With LDA, we obtain for ThNi₂ (Fd3̄m) a N(E) within ~0.2 eV of EF of 0.960 states/eV per atom.
Calculations on TaPtS₂Se₂ (C2/m) with r²SCAN+rVV10 yield a N(E) within ~0.2 eV of EF of 0.535 states/eV per atom.
With GGA-PBEsol, we obtain for SrHg₂Si₂ (Imm2) (+1.2% (001) biaxial strain) a N(E) within ~0.2 eV of EF of 0.316 states/eV per atom.
Calculations on Al₂AsSb (P4/mmm) (in the Al₂PSb lattice) with GGA-PBEsol yield a N(E) within ~0.2 eV of EF of 0.486 states/eV per atom and a mean Fermi speed of 6.518 10⁵ m/s.
With RPBE, we obtain for omega-phase Nb (remark: doubtful: the k-mesh, or the interpolation on it, may be too coarse) a N(E) within ~0.2 eV of EF of 1.027 states/eV per atom.
Calculations on Ag2Hg (P6/mmm) with GGA-PBE yield a N(E) within ~0.2 eV of EF of 0.320 states/eV per atom and a mean Fermi speed of 11.88 10⁵ m/s.
In experiments on Fe0.5Ni0.5 (alloy, Fm-3m), the ordered moment is 2.54 μB (single crystal, for Fe, 300 K, disordered, neutron scattering). Calculations on L10 NiFe (P4/mmm) (started as P4/mmm) with GGA-PBE yield a N(E) within ~0.2 eV of EF of 0.608 states/eV per atom, a mean Fermi speed of 4.807 10⁵ m/s, a spin polarisation near the Fermi level of -38.00 % and a maximum atom-resolved spin moment of 2.600 Bohr magnetons.
Calculations on Pt₄AgZnIn₂ (P4/mmm) with LDA yield a N(E) within ~0.2 eV of EF of 0.227 states/eV per atom.
Calculations on ZnSiN₂ (P6̄m2) with r²SCAN yield a N(E) within ~0.2 eV of EF of 0.064 states/eV per atom.
With GGA-PBEsol, we obtain for Zr3MoC4 (C2/m) a N(E) within ~0.2 eV of EF of 0.351 states/eV per atom.
Calculations on HfVRe (Imma) (uniaxial strain ∥ [100]: +2%, transverse dimensions constant) with optB88-vdW yield a N(E) within ~0.2 eV of EF of 0.535 states/eV per atom.
Calculations on GeSb₂Se₂Te₂ (R3̄m) with GGA-PBEsol yield a N(E) within ~0.2 eV of EF of 0.118 states/eV per atom.
With GGA-PBE, we obtain for Pt₂Si (P6₃/mmc) a N(E) within ~0.2 eV of EF of 0.410 states/eV per atom.
With r²SCAN+rVV10, we obtain for a 2D slab of VGe₂As (ε_biax = -0.5% in plane) a N(E) within ~0.2 eV of EF of 0.371 states/eV per atom.
With r²SCAN, we obtain for hcp Ta (P6₃/mmc) a N(E) within ~0.2 eV of EF of 1.241 states/eV per atom and a mean Fermi speed of 4.966 10⁵ m/s.
With PBE+D3(BJ), we obtain for Hf₂TaS₅Se (P3m1) (under uniaxial strain of +1% in the [11̄00] direction) a N(E) within ~0.2 eV of EF of 0.287 states/eV per atom, an E(ε) − E(0) of 0.831 meV atom⁻¹ and a σ (uniaxial, tension positive) of 1.344 GPa.